DFT results

Ti8ON4 [P-4m2] / r²SCAN / surface energy for the energetically favored orientation and termination 1.48 J/m2 / work function Φ for the most stable facet and termination 2.88 eV
Ba3O10Ta3 [Cmmm, orthorhombic] / r²SCAN / surface energy for the energetically favored orientation and termination 0.23 J/m2
N9SrY2Zr6 [P-31m, trigonal] / r²SCAN / surface energy for the energetically favored orientation and termination 1.16 J/m2 / work function Φ for the most stable facet and termination 1.57 eV
C4Hf3Nb [P6_3/mmc, hexagonal] / r²SCAN / surface energy for the energetically favored orientation and termination 2.41 J/m2 / work function Φ for the most stable facet and termination 3.32 eV
BaCuFeGe2Ni [P-6m2, hexagonal] / r²SCAN / surface energy for the energetically favored orientation and termination 0.89 J/m2 / work function Φ for the most stable facet and termination 2.32 eV
BaLa2Sr2Te6Th [P-4m2, tetragonal] / r2SCAN+rVV10 / surface energy for the energetically favored orientation and termination 0.46 J/m2
BaLaO8Y4 [Pmc2_1, orthorhombic] / r²SCAN / surface energy for the energetically favored orientation and termination 0.77 J/m2 / work function Φ for the most stable facet and termination 3.06 eV
Ba2Mg4Cu6Si3 [R-3m] / r²SCAN / surface energy for the energetically favored orientation and termination 0.16 J/m2 / work function Φ for the most stable facet and termination 2.24 eV